DFT results

* spinel cadmium indate, (110) plane strained biaxially by -1%: RPBE strain energy 1.766 meV/atom, ⟨σ$_∥$⟩ (tension positive) -1.892 GPa
* InS (P63/mmc): PET-OMAD-S+D3(BJ) (machine-learned potential) E$_{form}$ -0.6 eV/atom; vs measured: InS (Pnnm): formation enthalpy = -138.1 kJ/mol (298.15 K)